First-principles data

## ordered Si₀.₅Sn₀.₅ in P6₃mc, no. 186, +1% isotropic strain within the (0001) plane
DFT (r2SCAN) results
lattice constant a: 4.280 Å
lattice constant c: 6.969 Å
density: 4.410 g/cm³
mean distance to the nearest neighbour: 2.618 Å
shortest distance from Si to its first shell of neighbours: 2.618 Å
longest distance from Si to its first shell of neighbours: 2.619 Å